First-principles data

Compound & Space group & System & expt. & Functional & Remark & Formation energy from the elements [eV atom⁻¹] \\
\hline
Ge$_{2}$CO$_{2}$ & I-4m2 & freestanding sheet, 1 monolayer & - & PBE+D3(BJ) & - & -0.64 \\
Ga$_{3}$SbS$_{4}$ & I4/mmm & - & - & SevenNet-0 (machine-learned potential) & - & -0.19 \\
Bi2SbAsS4I4 & Pm & - & - & PBE+D3(BJ) & - & -0.54 \\
Sc$_{4}$In$_{3}$N$_{7}$ & R-3m & - & - & r²SCAN & doubtful: it includes the strain energy of another functional's geometry & -1.23 \\
In$_{3}$NP$_{2}$ & P3m1 & - & - & LDA & doubtful: it includes the strain energy of another functional's geometry & -0.05 \\
In$_{3}$Sn & I4/mmm & - & - & LDA & doubtful: it includes the strain energy of another functional's geometry & 0.06 \\
Th2S3-type titanium(III) oxide & - & - & Ti2O3 (R-3c): formation enthalpy -3.151 eV/atom (298 K) & MACE-MPA-0+D3(BJ) (machine-learned potential) & - & -3.05 \\
CaMg$_{2}$S$_{3}$O$_{12}$ & P6$_{3}$/m & - & - & GGA-PBE & - & -2.05 \\
yttrium oxyiodide (YOI) & P4/nmm & freestanding sheet, 1 monolayer & - & LDA & - & -3.23 \\
InGaAlP3 & P3m1 & - & - & r²SCAN & doubtful: it includes the strain energy of another functional's geometry & -0.51 \\
vanadium(III) oxychloride (VOCl) & Pmmn & freestanding sheet, 1 monolayer & - & r2SCAN+D3(BJ) & - & -2.19 \\
Sn$_{3}$GeS$_{4}$Se$_{4}$ & - & freestanding sheet & - & PET-OMat-S (machine-learned potential) & - & -0.29 \\